[DFT-r2SCAN] rhombohedral CuSb3(PO4)6 (No. 146): electron density-of-states effective mass = 19 m₀, Nc at 300 K = 2.1e+21 per cm³, energy offset of the next same-spin conduction band = 0.00 eV, spin splitting between the conduction band edges = 2.08 eV, effective mass (holes) = 20 m₀, DOS effective mass m*_DOS (holes) = 12 m₀
[r2SCAN+U] tetragonal Ba2CoSbO6 (No. 139): electron density-of-states effective mass = 12 m₀, Nc at 300 K = 1e+21 per cm³, energy offset of the next same-spin conduction band = 0.00 eV, effective mass (holes) = 2.2 m₀, DOS effective mass m*_DOS (holes) = 3.4 m₀, NV (300 K) = 1.6e+20 per cm³
[r2SCAN+rVV10] C16H18Br2N2Zn (P21/m): electron density-of-states effective mass = 4.7 m₀, Nc at 300 K = 2.5e+20 per cm³, E_CB2 − E_CB1 = 0.15 eV, effective mass (holes) = 1.3 m₀, DOS effective mass m*_DOS (holes) = 4.6 m₀, NV (300 K) = 2.5e+20 per cm³
[DFT-r2SCAN] rhombohedral Li3Ce3PaS8 (No. 166): electron density-of-states effective mass = 1.1 m₀, Nc at 300 K = 2.9e+19 per cm³, energy offset of the next same-spin conduction band = 0.05 eV, spin splitting between the conduction band edges = 0.23 eV, effective mass (holes) = 21 m₀, DOS effective mass m*_DOS (holes) = 6.7 m₀
[DFT-r2SCAN] Ca2NiH4 (C2/c): electron density-of-states effective mass = 2.8 m₀, Nc at 300 K = 1.2e+20 per cm³, E_CB2 − E_CB1 = 0.07 eV, effective mass (holes) = 3.5 m₀, DOS effective mass m*_DOS (holes) = 11 m₀, NV (300 K) = 9.2e+20 per cm³
[DFT-r2SCAN] half-Heusler HfIrSb (F-43m): electron density-of-states effective mass = 0.24 m₀, Nc at 300 K = 2.9e+18 per cm³, E_CB2 − E_CB1 = 1.65 eV, effective mass (holes) = 0.50 m₀, DOS effective mass m*_DOS (holes) = 2.0 m₀, NV (300 K) = 6.8e+19 per cm³
[DFT-r2SCAN] Ca2LuSbO6 (C2/m): electron density-of-states effective mass = 0.43 m₀, Nc at 300 K = 7.1e+18 per cm³, E_CB2 − E_CB1 = 1.49 eV, effective mass (holes) = 2.3 m₀, DOS effective mass m*_DOS (holes) = 2.9 m₀, NV (300 K) = 1.2e+20 per cm³
[DFT-r2SCAN] RbIn(SeO3)2 (Pnma): electron density-of-states effective mass = 0.51 m₀, Nc at 300 K = 9.1e+18 per cm³, E_CB2 − E_CB1 = 0.52 eV, effective mass (holes) = 5.6 m₀, DOS effective mass m*_DOS (holes) = 5.8 m₀, NV (300 K) = 3.5e+20 per cm³
[r2SCAN+rVV10] tetragonal Cs4OI2 (No. 139): electron density-of-states effective mass = 0.38 m₀, Nc at 300 K = 5.8e+18 per cm³, E_CB2 − E_CB1 = 0.52 eV, effective mass (holes) = 1.2 m₀, DOS effective mass m*_DOS (holes) = 6.0 m₀, NV (300 K) = 3.7e+20 per cm³
[DFT-r2SCAN] BaGa2O4 (P6322): electron density-of-states effective mass = 0.39 m₀, Nc at 300 K = 6e+18 per cm³, E_CB2 − E_CB1 = 1.61 eV, effective mass (holes) = 6.5 m₀, DOS effective mass m*_DOS (holes) = 18 m₀, NV (300 K) = 2e+21 per cm³
[r2SCAN+U] trigonal LiNiAmF6 (No. 163): electron density-of-states effective mass = 16 m₀, Nc at 300 K = 1.6e+21 per cm³, energy offset of the next same-spin conduction band = 0.00 eV, spin splitting between the conduction band edges = 2.63 eV, DOS effective mass m*_DOS (holes) = 23 m₀, NV (300 K) = 2.7e+21 per cm³
[r2SCAN+rVV10] rhombohedral Cs2KAg3As2 (No. 166): electron density-of-states effective mass = 0.62 m₀, Nc at 300 K = 1.2e+19 per cm³, E_CB2 − E_CB1 = 0.39 eV, effective mass (holes) = 1.4 m₀, DOS effective mass m*_DOS (holes) = 4.3 m₀, NV (300 K) = 2.3e+20 per cm³
[r2SCAN+rVV10] rhombohedral Cs3NaU3Se8 (No. 166): electron density-of-states effective mass = 6.3 m₀, Nc at 300 K = 4e+20 per cm³, energy offset of the next same-spin conduction band = 0.02 eV, spin splitting between the conduction band edges = 0.99 eV, effective mass (holes) = 6.6 m₀, DOS effective mass m*_DOS (holes) = 6.1 m₀
[r2SCAN+U] orthorhombic ZnNiCrO(PO4)2 (No. 62): electron density-of-states effective mass = 5.9 m₀, Nc at 300 K = 3.6e+20 per cm³, energy offset of the next same-spin conduction band = 0.00 eV, spin splitting between the conduction band edges = 1.76 eV, effective mass (holes) = 4.7 m₀, DOS effective mass m*_DOS (holes) = 4.2 m₀
[DFT-r2SCAN] monoclinic Bi3ZrNbO9 (No. 4): electron density-of-states effective mass = 0.71 m₀, Nc at 300 K = 1.5e+19 per cm³, E_CB2 − E_CB1 = 0.02 eV, effective mass (holes) = 3.7 m₀, DOS effective mass m*_DOS (holes) = 5.8 m₀, NV (300 K) = 3.5e+20 per cm³
[DFT-r2SCAN] orthorhombic RbLiHfS3 (No. 63): electron density-of-states effective mass = 1.7 m₀, Nc at 300 K = 5.8e+19 per cm³, E_CB2 − E_CB1 = 0.89 eV, effective mass (holes) = 0.60 m₀, DOS effective mass m*_DOS (holes) = 1.0 m₀, NV (300 K) = 2.6e+19 per cm³
[r2SCAN+rVV10] trigonal NaScSnCl6 (No. 163): electron density-of-states effective mass = 3.1 m₀, Nc at 300 K = 1.3e+20 per cm³, E_CB2 − E_CB1 = 0.17 eV, effective mass (holes) = 0.69 m₀, DOS effective mass m*_DOS (holes) = 0.66 m₀, NV (300 K) = 1.4e+19 per cm³
[DFT-r2SCAN] tetragonal ZnBeS2 (No. 122): electron density-of-states effective mass = 0.43 m₀, Nc at 300 K = 7.2e+18 per cm³, E_CB2 − E_CB1 = 0.58 eV, effective mass (holes) = 0.79 m₀, DOS effective mass m*_DOS (holes) = 1.4 m₀, NV (300 K) = 4.1e+19 per cm³
[DFT-r2SCAN] La3BiO7 (Cmcm): electron density-of-states effective mass = 0.85 m₀, Nc at 300 K = 2e+19 per cm³, E_CB2 − E_CB1 = 1.00 eV, effective mass (holes) = 2.5 m₀, DOS effective mass m*_DOS (holes) = 3.1 m₀, NV (300 K) = 1.4e+20 per cm³
[DFT-r2SCAN] orthorhombic GdFeON (No. 29): electron density-of-states effective mass = 3.9 m₀, Nc at 300 K = 1.9e+20 per cm³, energy offset of the next same-spin conduction band = 0.25 eV, effective mass (holes) = 6.0 m₀, DOS effective mass m*_DOS (holes) = 12 m₀, NV (300 K) = 1.1e+21 per cm³
[r2SCAN+U+rVV10] monoclinic SrMnCl6 (No. 15): electron density-of-states effective mass = 1.5 m₀, Nc at 300 K = 4.5e+19 per cm³, energy offset of the next same-spin conduction band = 0.12 eV, spin splitting between the conduction band edges = 1.84 eV, effective mass (holes) = 6.2 m₀, DOS effective mass m*_DOS (holes) = 5.5 m₀
[DFT-r2SCAN] Ti3Au4Sn4 (I-42m): electron density-of-states effective mass = 1.8 m₀, Nc at 300 K = 6e+19 per cm³, E_CB2 − E_CB1 = 0.00 eV, effective mass (holes) = 0.81 m₀, DOS effective mass m*_DOS (holes) = 2.2 m₀, NV (300 K) = 8.2e+19 per cm³
[r2SCAN+rVV10] triclinic C14H28MnN6O4S2 (No. 2): electron density-of-states effective mass = 4.6 m₀, Nc at 300 K = 2.4e+20 per cm³, energy offset of the next same-spin conduction band = 0.00 eV, spin splitting between the conduction band edges = 0.11 eV, DOS effective mass m*_DOS (holes) = 13 m₀, NV (300 K) = 1.1e+21 per cm³
[DFT-r2SCAN] monoclinic Mg3HfTi2N6 (No. 12): electron density-of-states effective mass = 0.89 m₀, Nc at 300 K = 2.1e+19 per cm³, E_CB2 − E_CB1 = 0.87 eV, effective mass (holes) = 0.57 m₀, DOS effective mass m*_DOS (holes) = 1.1 m₀, NV (300 K) = 2.8e+19 per cm³
[r2SCAN+U] orthorhombic Li2NiO2: electron density-of-states effective mass = 3.2 m₀, Nc at 300 K = 1.5e+20 per cm³, E_CB2 − E_CB1 = 3.09 eV, effective mass (holes) = 3.0 m₀, DOS effective mass m*_DOS (holes) = 6.0 m₀, NV (300 K) = 3.6e+20 per cm³
[DFT-r2SCAN] TlCe2CuS4 (Cmcm): electron density-of-states effective mass = 2.3 m₀, Nc at 300 K = 8.9e+19 per cm³, energy offset of the next same-spin conduction band = 0.00 eV, DOS effective mass m*_DOS (holes) = 25 m₀, NV (300 K) = 3.2e+21 per cm³, ΔE to next VB (same spin) = 0.00 eV
[DFT-r2SCAN] triclinic MgIn2(BO3)2 (No. 2): electron density-of-states effective mass = 0.94 m₀, Nc at 300 K = 2.3e+19 per cm³, E_CB2 − E_CB1 = 2.24 eV, effective mass (holes) = 2.3 m₀, DOS effective mass m*_DOS (holes) = 3.9 m₀, NV (300 K) = 1.9e+20 per cm³
[DFT-r2SCAN] orthorhombic Sr2AuF6 (No. 64): electron density-of-states effective mass = 23 m₀, Nc at 300 K = 2.8e+21 per cm³, energy offset of the next same-spin conduction band = 1.66 eV, DOS effective mass m*_DOS (holes) = 20 m₀, NV (300 K) = 2.3e+21 per cm³, ΔE to next VB (same spin) = 1.22 eV
[DFT-r2SCAN] monoclinic Ca2B6O11 (No. 14): electron density-of-states effective mass = 0.67 m₀, Nc at 300 K = 1.4e+19 per cm³, E_CB2 − E_CB1 = 0.46 eV, effective mass (holes) = 4.3 m₀, DOS effective mass m*_DOS (holes) = 6.7 m₀, NV (300 K) = 4.3e+20 per cm³
[DFT-r2SCAN] monoclinic BaGeO2(OH)2 (No. 9): electron density-of-states effective mass = 0.44 m₀, Nc at 300 K = 7.4e+18 per cm³, E_CB2 − E_CB1 = 1.59 eV, effective mass (holes) = 9.7 m₀, DOS effective mass m*_DOS (holes) = 13 m₀, NV (300 K) = 1.2e+21 per cm³
[r2SCAN+rVV10] rhombohedral Cu2TeCl6 (No. 148): electron density-of-states effective mass = 2.4 m₀, Nc at 300 K = 9.1e+19 per cm³, E_CB2 − E_CB1 = 0.21 eV, effective mass (holes) = 8.2 m₀, DOS effective mass m*_DOS (holes) = 14 m₀, NV (300 K) = 1.3e+21 per cm³
[r2SCAN+rVV10] triclinic C11H18N4O5SZn (No. 2): electron density-of-states effective mass = 4.2 m₀, Nc at 300 K = 2.2e+20 per cm³, E_CB2 − E_CB1 = 0.10 eV, effective mass (holes) = 7.1 m₀, DOS effective mass m*_DOS (holes) = 5.8 m₀, NV (300 K) = 3.5e+20 per cm³